First-principles data

Crystal  Space group  System  Theory  Phonon-limited basal-plane resistivity at room temperature [micro-ohm cm]  Phonon resistivity ρph parallel to c at room temperature [micro-ohm cm]  Electron-phonon mass enhancement parameter λ  Electronic mean free path at room temperature [nm]
tetragonal ScZn₂Al  P4/mmm  same cell size and shape as ScZn₂Ga  PBEsol  14.52  13.15  0.423  6.845
tetragonal MgLaNiSi₂  I4̄m2  same cell size and shape as MgLaPdSi₂  PBEsol  17.80  27.58  0.214  11.69
hexagonal ZnTi₅  P6̄m2  same cell size and shape as MgTi₅  r2SCAN  46.99  228.3  0.436  3.147
Zr4C2AsSe  P-6m2  -  r2SCAN  26.08  72.08  0.387  6.146
tetragonal SrCuSn₃  I4mm  same cell size and shape as SrCuGe₃  r2SCAN  9.169  42.80  0.272  18.69
tetragonal Rh₂CuAl₄  P4/mmm  -  r2SCAN  12.71  15.23  0.550  7.182
SrAuZn2Ge  I4mm  on the lattice of CaAuZn2Ge  PBEsol  13.58  8.183  0.285  13.45
rhombohedral V₄Pt  R3̄m  -  r2SCAN  30.69  26.35  0.470  3.828
rhombohedral BaPdInAl  R3m  -  r2SCAN  43.71  172.5  1.007  3.394
hexagonal Zr₃Ti₃Al₂Si  P6̄2m  same cell size and shape as Zr₃Ti₃Sn₂Si  r2SCAN  166.7  61.40  0.659  1.903
Y3N2  P-3m1  -  r2SCAN  20.78  116.0  0.251  8.635
trigonal Zr₆CN₅  P3̄1m  -  r2SCAN  32.10  20.72  0.436  7.994